Computed values

compound  space group  system  method  remark  result
Al₂MnCr₃  P4mm  -  HSE06  -  lowest zone-center optical phonon frequency (negative if imaginary) 163.6 cm^-1
TaW7  P4/mmm  -  SCAN+rVV10  doubtful: it includes the strain energy of another functional's geometry  heat of formation -0.05 eV atom⁻¹
AlAs  P4₂/mnm  -2.4% strain applied along the [110] axis  PET-OMat-S (machine-learned potential)  -  elastic strain energy 3.133 meV/atom; tension-positive uniaxial stress -1.630 GPa
InCaSeS  R3m  -  HSE12s  -  calculated electronic band gap 0.00 eV
Cu3Ag  I4/mmm  on the lattice of Pd3Ag  PBEsol  -  ab-plane electron-phonon resistivity at room temperature 4.673 μΩ cm; phonon-limited electrical resistivity ρc at room temperature 4.525 μΩ cm; e-ph coupling constant 0.291; mean free path le of conduction electrons at room temperature 17.91 nm
MoTiN  P31m  -  PBEsol  -  bulk modulus B 276 GPa
AgNaO₂  C2/c  -  PBEsol  -  static dielectric constant κ 7.7
Al₅As₃O₃  Pmm2  -  r2SCAN  -  direction-averaged hole mass mh (harmonic mean) 0.289 m0
CuNiCo  P4mm  -  vdW-DF-cx  -  net spin moment 0.71 Bohr magnetons per atom
RuMoZr₂  Fm3̄m  -  PET-OMAD-S (machine-learned potential)  -  bulk modulus B 157 GPa
Sc2AuIn  P4/mmm  -  LDA  -  elastic stiffness c33 115.9 GPa; elastic stiffness c44 61.81 GPa; VRH Poisson's ratio 0.329; polycrystalline longitudinal elastic wave velocity vl 4.254 km/s; aggregate shear-wave velocity VS 2.147 km/s; elastic Debye temperature θD 266.2 K
Bi₂Mg₂Ca  P3̄m1  -0.75% isotropic strain within the (0001) plane  r2SCAN  -  out-of-plane strain ε⊥ for the (0001) orientation 0.420 %
NiTiC  P6̄2m  -  SevenNet-l3i5 (machine-learned potential)  -  bulk modulus B 192 GPa
CdAt₂  P4₂/nmc  -  HSE06+D3  -  cell volume per atom 45.3 Å^3/atom
Hf2SnSSe5  Cm  +1% uniaxial strain along [010]  r2SCAN+D3(BJ)  -  cell volume per atom 25.6 Å^3/atom
Mo2GaC MAX phase  P63/mmc  -  r2SCAN  -  lowest zone-center optical phonon frequency (negative if imaginary) 80.57 cm^-1
γ-nitrogen (N)  -  -  PET-OMat-S+D3(BJ) (machine-learned potential)  -  cell volume per atom 20.7 Å^3/atom
Bi₄As₂Se₃  P3̄m1  -3% [11̄00] uniaxial strain, lateral dimensions fixed  HSE06+D3  without LO-TO splitting  top zone-centre optical mode 192 cm^-1
GeC  Iba2  -  LDA  -  cell volume per atom 11.1 Å^3/atom
CaLi₂Na₂P₂  R3̄m  -1.6% strain applied along the [11̄00] axis  LDA  -  calculated minimum direct band gap 1.364 eV
Sn₂Cd₂As₂PSb  C2  -  HSE06  -  heat of formation -0.16 eV atom⁻¹
Ga₄ZnP₄S  R3m  +1% isotropic strain within the (112̄0) plane  MACE-MPA-0 (machine-learned potential)  -  cell volume per atom 21.1 Å^3/atom
SiTe₂  Ibam  -0.75% isotropic strain within the (001) plane  r2SCAN+D3(BJ)  -  cell volume per atom 34.2 Å^3/atom
CoV₅  P4/mmm  -  r2SCAN  -  cell volume per atom 12.6 Å^3/atom